Relaxed structures from a DFT study of Ni on Ga's site at the Ga core of the 30° Shockley partial in GaAs (F-43m)

They can include metastable forms and reference structures, such as a clean host or a free molecule. Learned potentials proposed many of the starting structures, and made any amorphous part.

The defect in the dipole's cell (As288Ga287Ni, charge +1), relaxed in r2SCAN:
576
Lattice="21.4436 -19.6645 0.9696 20.3312 19.6645 -0.8532 0 0 16.0337" pbc="T T T"
As 12.493 9.413 -0.357
Ga 28.722 10.212 -0.283
As 17.193 6.136 -0.18
Ga 26.447 6.941 -0.188
As 19.486 9.397 -0.165
As 26.422 9.389 -0.203
Ga 14.822 10.237 -0.247
Ga 21.803 10.208 -0.156
As 14.842 12.708 -0.235
Ga 17.181 13.502 -0.15
Ga 24.115 13.476 -0.153
As 21.904 2.851 -0.057
Ga 17.259 3.684 -0.11
Ga 24.205 3.672 -0.075
As 24.144 6.123 -0.14
Ga 19.514 6.943 -0.145
As 21.805 12.662 -0.128
As 24.139 15.93 -0.083
As 17.239 15.959 -0.078
Ga 19.574 16.785 -0.041
As 12.972 -0.46 0.145
As 19.721 -0.418 0.077
Ga 15.217 0.413 0.06
Ga 22.022 0.399 0.065
Ga 12.989 -2.922 0.289
Ga 26.851 -2.86 0.262
As 29.292 -6.931 0.412
As 31.641 -3.578 0.422
Ga 10.73 -6.313 0.468
Ga 31.617 -6.067 0.505
As 10.759 -3.903 0.475
As 8.394 -7.018 0.595
Ga 6.103 -2.906 0.716
Ga 33.994 -2.79 0.839
As 6.143 -0.431 0.856
Ga 3.906 0.442 0.957
As 41.186 -0.414 1.063
Ga 38.883 0.42 1.105
As 34.13 -0.348 1.222
As 4.224 2.885 1.197
Ga 6.584 3.687 1.265
As 6.637 6.146 1.369
Ga 34.474 3.75 1.497
As 34.523 6.188 1.531
Ga 8.982 6.931 1.559
Ga 11.325 10.257 1.621
As 11.428 2.808 1.685
As 32.178 2.99 1.682
As 13.687 6.134 1.725
Ga 29.909 6.966 1.675
As 29.895 9.411 1.691
As 9.585 -0.627 1.764
Ga 13.743 3.676 1.802
As 27.614 6.138 1.807
Ga 16.013 6.955 1.804
As 15.994 9.416 1.773
As 22.959 9.389 1.846
Ga 18.322 10.221 1.832
Ga 25.268 10.201 1.811
As 25.262 12.651 1.834
As 18.431 2.858 1.921
As 25.369 2.857 1.936
Ga 20.742 3.671 1.937
Ga 27.66 3.688 1.887
As 20.677 6.124 1.87
Ga 22.989 6.937 1.866
As 18.334 12.679 1.858
Ga 20.656 13.492 1.882
Ga 23.023 16.777 1.945
As 30.018 -0.405 2.005
As 20.705 15.949 1.956
As 16.281 -0.417 2.122
As 23.204 -0.421 2.077
Ga 11.767 0.394 2.077
Ga 18.579 0.409 2.084
Ga 25.495 0.407 2.06
As 18.721 -16.787 2.187
Ga 21.039 -15.957 2.16
As 21.103 -13.503 2.243
As 21.041 -3.686 2.199
Ga 16.41 -2.871 2.221
Ga 23.352 -2.871 2.208
Ga 16.496 -12.67 2.306
Ga 23.425 -12.684 2.257
As 16.501 -10.222 2.331
As 23.447 -10.228 2.29
Ga 18.81 -9.406 2.289
Ga 25.772 -9.415 2.337
As 18.788 -6.954 2.275
As 25.764 -6.958 2.314
Ga 21.1 -6.139 2.262
As 14.118 -3.71 2.308
As 28.046 -3.68 2.304
Ga 30.362 -2.818 2.348
Ga 14.156 -6.165 2.351
Ga 28.087 -6.136 2.39
Ga 9.558 -3.017 2.407
Ga 32.156 0.649 2.373
As 30.448 -10.255 2.488
Ga 11.876 -9.454 2.462
As 11.863 -7.01 2.492
As 32.79 -6.929 2.541
Ga 7.236 -6.211 2.615
Ga 35.131 -6.141 2.74
As 7.253 -3.765 2.666
Ga 7.497 0.411 2.743
As 35.188 -3.683 2.814
Ga 37.544 -2.883 2.912
As 2.821 -0.422 2.957
Ga 0.532 0.423 3.004
As 37.781 -0.43 3.11
Ga 35.503 0.381 3.182
As 7.798 2.826 3.257
As 35.616 2.862 3.441
Ga 10.17 3.586 3.61
As 10.163 6.073 3.596
Ga 33.378 6.99 3.557
Ga 31.078 3.842 3.704
As 31.053 6.253 3.69
Ga 12.49 6.934 3.703
As 12.491 9.411 3.652
Ga 28.742 10.203 3.722
As 17.184 6.133 3.827
Ga 26.462 6.948 3.82
As 19.485 9.399 3.84
As 26.432 9.397 3.805
Ga 14.823 10.225 3.77
As 14.845 12.688 3.788
As 14.925 2.855 3.851
As 28.837 2.861 3.868
Ga 17.249 3.676 3.901
Ga 24.217 3.672 3.936
As 24.158 6.125 3.869
Ga 19.507 6.943 3.863
Ga 21.803 10.213 3.85
As 21.813 12.67 3.875
Ga 17.177 13.493 3.867
Ga 24.128 13.488 3.852
As 17.235 15.949 3.948
As 24.18 15.947 3.919
Ga 28.912 0.385 4.039
As 21.916 2.854 3.953
Ga 19.564 16.778 3.976
As 19.771 -0.416 4.084
As 26.63 -0.421 4.097
Ga 15.057 0.409 4.094
Ga 22.067 0.405 4.078
As 22.181 -16.782 4.157
Ga 17.577 -15.958 4.212
Ga 24.513 -15.952 4.174
As 17.579 -3.69 4.223
As 24.53 -3.691 4.235
Ga 19.88 -2.867 4.196
As 12.733 -0.439 4.2
As 17.64 -13.502 4.29
As 24.583 -13.497 4.264
Ga 19.951 -12.681 4.257
Ga 26.916 -12.685 4.332
As 19.965 -10.225 4.29
Ga 15.35 -9.413 4.348
Ga 22.282 -9.409 4.291
As 15.329 -6.965 4.34
As 22.265 -6.955 4.276
Ga 17.632 -6.141 4.282
Ga 24.585 -6.144 4.303
Ga 12.941 -2.889 4.3
Ga 26.846 -2.867 4.274
As 13.051 -10.242 4.436
As 26.949 -10.223 4.354
As 29.296 -6.933 4.417
As 31.656 -3.581 4.414
Ga 29.283 -9.407 4.465
Ga 10.673 -6.152 4.485
Ga 31.625 -6.065 4.508
As 10.639 -3.671 4.498
As 8.389 -7.01 4.603
Ga 6.171 -2.908 4.717
Ga 34.04 -2.845 4.827
As 6.415 -0.442 4.811
Ga 4.088 0.416 4.922
Ga 32.26 0.64 4.862
As 41.155 -0.422 5.105
As 34.395 -0.43 5.22
Ga 38.873 0.422 5.163
As 4.25 2.873 5.192
Ga 6.598 3.676 5.257
As 6.646 6.139 5.365
Ga 34.515 3.758 5.469
As 34.539 6.195 5.537
As 32.239 2.962 5.644
Ga 8.986 6.931 5.561
Ga 11.325 10.259 5.629
As 11.385 2.785 5.716
As 13.674 6.117 5.738
Ga 29.911 6.985 5.73
As 29.896 9.424 5.724
Ga 13.721 3.652 5.82
As 27.62 6.135 5.818
Ga 16.005 6.941 5.816
As 15.993 9.401 5.786
Ga 18.321 10.211 5.841
Ga 25.266 10.199 5.817
As 25.256 12.647 5.846
As 18.434 2.861 5.925
As 25.383 2.854 5.947
Ga 20.743 3.675 5.94
Ga 27.677 3.681 5.857
As 20.677 6.127 5.875
Ga 22.989 6.938 5.868
As 22.957 9.39 5.852
As 18.34 12.667 5.865
Ga 20.662 13.488 5.887
Ga 23.035 16.781 5.941
As 30.266 -0.346 6
As 20.718 15.944 5.957
As 16.303 -0.421 6.069
As 23.22 -0.418 6.11
Ga 18.593 0.411 6.055
Ga 25.52 0.404 6.102
As 18.719 -16.782 6.199
Ga 21.036 -15.951 6.172
As 21.044 -3.683 6.215
Ga 16.412 -2.873 6.215
Ga 23.356 -2.869 6.221
As 21.104 -13.497 6.253
Ga 16.508 -12.663 6.31
Ga 23.424 -12.674 6.268
As 16.507 -10.215 6.344
As 23.451 -10.218 6.298
Ga 18.815 -9.401 6.301
Ga 25.777 -9.405 6.347
As 18.79 -6.95 6.29
As 25.776 -6.946 6.322
Ga 14.162 -6.164 6.346
Ga 21.102 -6.136 6.275
As 14.12 -3.712 6.287
As 28.078 -3.658 6.305
Ga 30.403 -2.783 6.338
Ga 11.626 0.382 6.273
Ga 11.878 -9.449 6.441
As 11.867 -7.009 6.436
Ga 28.104 -6.12 6.393
As 30.449 -10.257 6.495
As 32.787 -6.927 6.552
Ga 7.231 -6.226 6.633
Ga 9.524 -3.016 6.623
As 7.227 -3.783 6.711
Ga 35.13 -6.15 6.76
As 35.184 -3.692 6.843
Ga 37.533 -2.876 6.932
As 2.879 -0.417 6.9
Ga 7.35 0.432 6.943
Ga 0.595 0.425 6.965
As 37.726 -0.415 7.167
As 9.516 -0.621 7.252
Ga 35.443 0.465 7.255
As 7.758 2.852 7.285
As 35.612 2.913 7.462
Ga 10.147 3.604 7.633
As 10.153 6.085 7.608
Ga 33.379 6.992 7.562
Ga 31.111 3.688 7.699
As 31.089 6.148 7.699
Ga 12.486 6.937 7.712
As 12.491 9.413 7.66
Ga 28.726 10.207 7.739
As 17.191 6.138 7.837
Ga 26.451 6.941 7.821
As 26.424 9.389 7.811
Ga 14.826 10.22 7.781
As 14.853 12.683 7.8
As 14.945 2.853 7.857
As 28.83 2.883 7.876
Ga 17.256 3.686 7.906
Ga 24.21 3.673 7.934
As 24.147 6.124 7.875
Ga 19.511 6.945 7.87
As 19.485 9.398 7.851
Ga 21.802 10.21 7.859
As 21.804 12.664 7.888
Ga 17.188 13.487 7.871
Ga 24.114 13.478 7.863
As 17.256 15.942 7.945
As 24.137 15.932 7.933
Ga 29.089 0.45 8.008
As 21.908 2.853 7.958
Ga 19.589 16.778 7.981
As 19.729 -0.413 8.095
As 26.767 -0.404 8.098
Ga 15.213 0.414 8.076
Ga 22.033 0.402 8.085
As 22.198 -16.78 8.155
Ga 24.527 -15.953 8.173
Ga 17.592 -15.95 8.228
As 17.563 -3.684 8.233
As 24.551 -3.677 8.241
Ga 19.868 -2.864 8.204
As 12.969 -0.46 8.161
As 17.646 -13.495 8.3
As 24.59 -13.497 8.264
Ga 19.957 -12.676 8.268
Ga 26.924 -12.693 8.334
As 19.973 -10.221 8.299
Ga 22.289 -9.403 8.3
As 22.276 -6.948 8.284
Ga 17.621 -6.138 8.292
Ga 24.597 -6.133 8.31
Ga 12.988 -2.922 8.306
Ga 26.873 -2.856 8.275
As 13.031 -10.225 8.445
As 26.952 -10.227 8.361
Ga 15.34 -9.411 8.357
As 15.314 -6.96 8.352
As 29.295 -6.932 8.426
As 31.642 -3.576 8.431
Ga 29.284 -9.408 8.472
Ga 10.73 -6.312 8.486
Ga 31.621 -6.062 8.519
As 10.758 -3.903 8.493
As 8.395 -7.022 8.615
Ga 6.102 -2.906 8.732
Ga 34.014 -2.834 8.84
As 6.141 -0.431 8.872
Ga 3.905 0.443 8.974
As 41.251 -0.424 9.09
Ga 38.972 0.418 9.13
As 34.239 -0.389 9.225
As 4.222 2.886 9.213
Ga 6.584 3.687 9.281
As 6.637 6.146 9.386
Ga 34.525 3.762 9.516
As 34.539 6.197 9.547
Ga 8.982 6.932 9.577
Ga 11.325 10.258 9.639
As 11.426 2.808 9.702
As 32.237 2.976 9.75
As 13.687 6.134 9.742
Ga 29.915 6.961 9.707
As 29.897 9.407 9.721
As 9.582 -0.626 9.779
Ga 13.741 3.676 9.819
As 27.615 6.141 9.818
Ga 16.014 6.951 9.826
As 15.997 9.409 9.8
Ga 25.267 10.202 9.824
As 25.262 12.652 9.849
As 18.429 2.859 9.935
As 25.372 2.856 9.943
Ga 20.739 3.674 9.947
Ga 27.657 3.693 9.873
As 20.675 6.126 9.884
Ga 22.986 6.939 9.877
As 22.957 9.391 9.86
Ga 18.324 10.216 9.853
As 18.339 12.673 9.881
Ga 20.66 13.489 9.903
As 20.711 15.945 9.981
Ga 23.028 16.775 9.967
As 16.276 -0.417 10.136
As 23.234 -0.415 10.087
As 30.159 -0.377 10.14
Ga 11.765 0.394 10.094
Ga 18.574 0.409 10.095
Ga 25.539 0.408 10.064
As 18.745 -16.786 10.203
Ga 21.055 -15.952 10.178
As 21.048 -3.681 10.216
Ga 16.409 -2.87 10.238
Ga 23.361 -2.866 10.222
As 21.112 -13.498 10.261
Ga 16.511 -12.663 10.32
Ga 23.432 -12.679 10.275
As 16.507 -10.216 10.348
As 23.453 -10.222 10.307
Ga 18.816 -9.401 10.305
As 18.793 -6.95 10.292
As 25.773 -6.948 10.331
Ga 21.105 -6.133 10.278
As 14.117 -3.71 10.325
As 28.067 -3.665 10.32
Ga 25.778 -9.407 10.353
Ga 14.156 -6.165 10.369
Ga 28.099 -6.126 10.402
Ga 9.557 -3.015 10.423
Ga 30.396 -2.824 10.383
As 30.448 -10.253 10.506
Ga 11.875 -9.452 10.482
As 11.862 -7.009 10.512
Ga 32.358 0.637 10.458
As 32.788 -6.925 10.561
Ga 7.235 -6.208 10.631
As 7.252 -3.763 10.683
Ga 35.131 -6.149 10.764
As 35.192 -3.684 10.834
Ga 7.495 0.412 10.76
Ga 37.558 -2.899 10.928
As 2.836 -0.424 10.984
Ga 0.554 0.424 11.039
As 37.863 -0.452 11.122
Ga 35.618 0.381 11.134
As 7.797 2.827 11.274
As 35.658 2.854 11.452
Ga 10.17 3.586 11.628
As 10.163 6.074 11.614
Ga 33.377 6.972 11.574
Ga 31.056 3.786 11.738
As 31.058 6.213 11.724
Ga 12.491 6.933 11.72
As 12.492 9.411 11.67
Ga 28.736 10.211 11.737
As 17.186 6.129 11.847
Ga 26.455 6.95 11.829
As 26.428 9.399 11.818
Ga 14.823 10.227 11.792
As 14.844 12.695 11.812
As 14.925 2.854 11.867
As 28.793 2.893 11.88
Ga 17.25 3.674 11.918
Ga 24.209 3.674 11.941
As 24.152 6.126 11.88
Ga 19.508 6.941 11.88
As 19.487 9.397 11.86
Ga 21.805 10.211 11.868
As 21.816 12.668 11.895
Ga 17.18 13.491 11.888
Ga 24.13 13.487 11.87
As 24.182 15.946 11.939
As 21.91 2.854 11.962
As 17.235 15.946 11.973
Ga 19.565 16.776 11.998
As 19.765 -0.418 12.09
As 26.654 -0.409 12.116
Ga 15.056 0.409 12.109
Ga 22.058 0.404 12.073
Ga 28.932 0.446 12.096
As 22.189 -16.78 12.178
Ga 17.612 -15.952 12.231
Ga 24.519 -15.951 12.194
As 17.577 -3.694 12.238
Ga 19.878 -2.87 12.209
As 12.732 -0.439 12.217
As 17.648 -13.5 12.307
As 24.587 -13.495 12.283
Ga 19.96 -12.677 12.276
As 19.969 -10.223 12.307
Ga 22.287 -9.405 12.308
As 22.271 -6.95 12.292
Ga 17.63 -6.146 12.298
Ga 24.592 -6.136 12.32
As 24.54 -3.682 12.25
Ga 12.941 -2.889 12.317
Ga 26.86 -2.854 12.288
Ga 26.918 -12.683 12.35
As 26.95 -10.22 12.372
Ga 15.347 -9.423 12.365
As 15.326 -6.973 12.358
As 29.293 -6.929 12.435
As 31.64 -3.59 12.448
As 13.046 -10.256 12.455
Ga 29.283 -9.406 12.484
Ga 10.671 -6.15 12.502
Ga 31.621 -6.079 12.537
As 10.638 -3.67 12.515
As 8.385 -7.004 12.62
Ga 6.172 -2.906 12.735
Ga 33.988 -2.795 12.79
As 6.419 -0.441 12.832
Ga 4.093 0.416 12.948
As 34.229 -0.283 13.028
Ni 32.13 0.527 13.021
As 41.158 -0.424 13.133
Ga 38.875 0.423 13.197
As 4.252 2.874 13.213
Ga 6.6 3.677 13.275
As 6.648 6.14 13.383
Ga 34.472 3.665 13.474
As 34.503 6.131 13.55
As 32.182 2.768 13.644
Ga 8.988 6.932 13.578
Ga 11.329 10.258 13.648
As 11.386 2.785 13.733
Ga 29.898 6.988 13.738
As 29.89 9.426 13.733
Ga 13.723 3.651 13.837
As 13.676 6.116 13.755
As 27.605 6.147 13.832
Ga 16.006 6.94 13.834
As 15.995 9.402 13.804
Ga 25.265 10.197 13.834
As 18.435 2.858 13.941
Ga 27.642 3.698 13.885
As 20.677 6.124 13.892
Ga 22.988 6.936 13.885
As 22.957 9.387 13.869
Ga 18.323 10.211 13.86
As 25.256 12.646 13.864
As 18.341 12.668 13.886
Ga 20.663 13.487 13.906
As 25.356 2.857 13.957
Ga 20.744 3.672 13.956
As 20.718 15.944 13.979
Ga 23.035 16.78 13.96
As 16.302 -0.423 14.083
As 23.184 -0.424 14.108
As 30.225 -0.241 14.088
Ga 18.592 0.408 14.068
Ga 25.469 0.405 14.09
As 18.729 -16.781 14.225
Ga 21.046 -15.95 14.195
As 21.037 -3.691 14.229
Ga 16.41 -2.876 14.231
Ga 23.348 -2.875 14.233
As 21.108 -13.495 14.273
Ga 16.486 -12.703 14.327
Ga 23.429 -12.67 14.286
As 23.456 -10.212 14.316
Ga 18.803 -9.419 14.317
As 18.781 -6.964 14.306
As 25.785 -6.93 14.34
Ga 21.095 -6.145 14.29
As 14.119 -3.715 14.303
As 28.092 -3.618 14.327
Ga 11.628 0.382 14.291
As 16.49 -10.245 14.36
Ga 25.785 -9.396 14.364
Ga 14.16 -6.168 14.362
Ga 28.118 -6.1 14.415
Ga 30.435 -2.742 14.384
As 30.451 -10.254 14.512
Ga 11.874 -9.455 14.457
As 11.865 -7.013 14.452
As 32.787 -6.926 14.572
Ga 7.229 -6.222 14.649
Ga 9.525 -3.014 14.64
As 7.227 -3.78 14.729
Ga 35.115 -6.102 14.759
As 35.147 -3.616 14.837
Ga 37.513 -2.858 14.939
As 2.873 -0.417 14.923
Ga 0.585 0.423 14.994
Ga 7.354 0.432 14.962
As 37.618 -0.395 15.144
Ga 35.289 0.472 15.229
As 9.519 -0.62 15.271
As 7.761 2.853 15.303
As 35.586 2.906 15.485
Ga 10.15 3.604 15.65
As 10.155 6.085 15.625
Ga 33.363 6.968 15.576
Ga 31.074 3.66 15.676
As 31.069 6.132 15.687
Ga 12.488 6.937 15.729
As 14.948 2.853 15.875
As 28.783 2.891 15.894
Ga 28.915 0.447 16.017
As 26.642 -0.416 16.097
As 22.199 -16.782 16.179
Ga 17.576 -15.958 16.242
Ga 24.527 -15.953 16.193
As 17.559 -3.69 16.249
Ga 19.864 -2.869 16.22
As 17.633 -13.505 16.319
As 24.59 -13.498 16.283
Ga 19.948 -12.682 16.284
As 19.966 -10.228 16.316
Ga 22.284 -9.409 16.317
As 22.269 -6.955 16.3
Ga 17.617 -6.145 16.308
Ga 24.589 -6.141 16.327
As 24.534 -3.687 16.256
Ga 26.924 -12.693 16.351
As 26.952 -10.227 16.378
Ga 15.333 -9.424 16.373
As 15.31 -6.97 16.367
As 13.025 -10.242 16.457
Ga 29.283 -9.409 16.489
